OH-terminated amorphous InGaZnO4 (6.9 OH nm⁻²), O atom (in C3H8AlO2; bonded to H and Al) of the adsorbed product of the step O-AlMe(OiPr)* + H2O → O-Al(OH)(OiPr)* + CH4 (earlier: AlMe2(OiPr) monomer binds at O-H and loses Me as CH4), adsorption density 0.86 nm⁻²
functional: PBEsol ΔSCF on r2SCAN+rVV10 geometries
remark: its lab check passed, but had no case like this; one small patch, and a learned potential made the glass; the surface is metastable, as it has a lower form; the product may have lower forms
O 1s BE (vs. E_vac of the adsorbate-free surface, one-point calibration to experiment): 536.59 eV
oxygen 1s core-electron binding energy shift (ΔCEBE) from the same level in the substrate: 1.94 eV

HfO2 on Si(001), mean line of the regular Si atoms inside the Si in a stack
functional: PBEsol on HSE06 geometries
remark: one small model of the interface; the frozen core made Si's shifts 12% too large in test molecules
site-to-site standard deviation of the initial-state Si 2p binding energy shift: 0.08 eV

O-site-doped ZnO (P63mc, [Se]/([Se]+[O]) = 2.78%, N_Se = 1.2×10²¹ cm⁻³), without spin-orbit coupling, periodic arrangement of neutral dopant atoms, undoped bulk r2SCAN cell dimensions
functional: HSE06 on r2SCAN geometries
remark: not checked against measurements; the valence band edge is ill-defined
dopant-induced energy shift of the lowest-lying state split from the valence-band edge: -0.101 eV
weight of the lowest split VBM level in the spectral function: 64 %
energy shift upon doping of the second-lowest component of the split valence band maximum: 0.453 eV
spectral weight carried by the second-lowest component of the split valence band maximum: 28 %

Ti(cyclo[CCHCHCHCHCH]) adsorbed on Al-terminated γ-TiAl(110)
functional: rev-vdW-DF2
net Bader charge of the adsorbate: -0.30 e
adsorption-induced work function change at a coverage of one adsorbate per 1.37 nm²: -0.29 eV
maximum harmonic vibrational wavenumber of the adsorbate: 3112 cm^-1

gaseous TaCl3(dmp), name: trichloro(3-dimethylaminopropyl)tantalum
functional: ωB97M-V//ωB97X-D3(BJ)
remark: not checked against measurements
adiabatic ionization energy (AIE): 6.17 eV

clean Ru(0001), reaction RuO4 → RuO4* (between the inhibitors) at a full inhibitor layer of ethanethiol (bound by EtSH → C2H5S* + ½ H2; 6.3 per nm²), surface cell area 1.57 nm²
functional: optB88-vdW//r2SCAN+rVV10
remark: not checked against measurements; the inhibitors move aside, over an unknown barrier
energy of the adsorbed products relative to the separated reactants: -2.07 eV

β-Si3N4(0001) with 6.0 OH and 6.0 NH per nm², reaction aniline → NHPh* + H* (by N-H scission, opening one of the surface's Si-N bonds), 1.50 nm² cell, gas at 10 Pa
functional: transition-state theory on HSE06-D3(BJ)//r2SCAN+rVV10
remark: r2SCAN+rVV10 missed its lab check on sticking probabilities; the slab has a lower form; with estimated vibrations
log10 k_fwd (k_fwd in s⁻¹, adsorbed reactant) at 250 °C: -14.7

H at an interstitial site in amorphous In-Ga-Zn oxide (In:Ga:Zn = 1:3:2 at. ratio), average over sites
functional: DD-PBE0 + transition-state theory with r2SCAN prefactors
remark: a learned potential made the glass; not checked against measurements; in r2SCAN it would probably ionise first at some sites; a larger cell would probably lower r2SCAN's barrier at some sites
base-10 logarithm of the transition-state-theory rate (per second) for metal-bound H to hydroxyl conversion over the lowest barrier, q = -1, 100 °C: -1.5
base-10 logarithm of the transition-state-theory rate (per second) for metal-bound H to hydroxyl conversion over the lowest barrier, q = -1, 250 °C: 2.7
base-10 logarithm of the transition-state-theory rate (per second) for metal-bound H to hydroxyl conversion over the lowest barrier, q = -1, 400 °C: 5.0

Cl-loss channel forming SiCl2(OSiH3)⁻ in DEA to gaseous SiCl3(OSiH3)
functional: CCSD(T)//ωB97X-D3(BJ)
remark: not checked against measurements
reaction threshold energy from thermochemistry at 0 K: 2.16 eV

TaN (No. 187), WC prototype, relaxed (0001)[1-100] shear at fixed hydrostatic pressure P = 8 GPa, stress and strain referenced to the unsheared crystal at P
functional: RPBE
true shear stress at a shear strain of 1.4%: 3.40 GPa
true shear stress at a shear strain of 3.5%: 8.42 GPa
true shear stress at a shear strain of 7%: 16.4 GPa
true shear stress at a shear strain of 10.5%: 23.1 GPa
true shear stress at a shear strain of 12.2%: 25.6 GPa
true shear stress at a shear strain of 14%: 27.2 GPa

Si, N-vacancy complex, lowest-energy structure on the migration pathway
functional: HSE06 hybrid DFT
remark: the same calculation in r2SCAN missed its lab check
V_rel (q = 0): -34.1 Å^3

L12 Pt3Ag, (110)-oriented single crystal, current in the (110) plane at 90° to [001], completely diffuse boundary scattering at the surfaces
functional: r2SCAN + a Boltzmann size-effect model
remark: not checked against measurements; its bulk resistivity comes from a calculation that missed its lab check
thin-film resistivity at 295 K and 5 nm thickness: 15.3 μΩ·cm
thin-film resistivity at 295 K and 10 nm thickness: 12.5 μΩ·cm
thin-film resistivity at 295 K and 20 nm thickness: 10.8 μΩ·cm